Crystal & Case & Theory & r‡(Mo–F) for the reacting atoms [angstrom] & r‡(Mo–Ti) for the reacting atoms [angstrom] & r‡(F–Ti) for the reacting atoms [angstrom] \\
\hline
clean (100) surface of TiN & reaction MoOF4 → MoOF3* + F* at a full inhibitor layer of acetylacetone (enol) (bound by Hacac → C5H7O2* + ½ H2; 3.4 per nm²), less one molecule per cell,, 1.78 nm² supercell & r²SCAN+rVV10 & 2.52 & 2.73 & 2.00 \\